Computed values

BaCaAu₂As₂ (Pnnm, #58) by r²SCAN+rVV10 -> magnetic moment per atom 0.00 μ_B/atom
KMnO2 (I-42d) by r²SCAN -> shear modulus of elasticity 35 GPa, Young's modulus (Y) 88 GPa
AgFeF₅ (C2/c, #15) by r²SCAN+U -> V/N 14.2 Å^3/atom
TiO₂ (Pnma, #62) by r²SCAN -> magnetic moment per atom 0.00 μ_B/atom
NbAuSn₂ (P3₁21, #152) by r²SCAN -> formation enthalpy -0.15 eV per atom
PbNiO3 (R-3) by r²SCAN+U -> shear modulus of elasticity 64 GPa, Young's modulus (Y) 168 GPa
TiPd₃Si₃ (Pm, #6) by r²SCAN -> calculated density 7.28 g/cm^3, decomposition energy ΔEd (compound minus competing phases) 125 meV/atom, cohesive energy 4.97 eV per atom, N(EF) 0.44 per eV per atom
Co₃Rh₄Be₃ (P4/mmm, #123), double counting: fixed, bands: pbesol, kelvin: 600 by PBEsol+DMFT at 600 K with a fixed double counting, paramagnetic -> PM-state E_gap (DMFT) 0.0 eV, correlation-induced mass enhancement calculated with DMFT 2.97, Sommerfeld coefficient γ per formula unit from DMFT 138.6 mJ/(mol K²), maximum persistent local magnetic moment along one axis in the paramagnetic state (DMFT) 1.18 μ_B, largest unscreened (instantaneous) local moment along one axis within DMFT 1.78 μ_B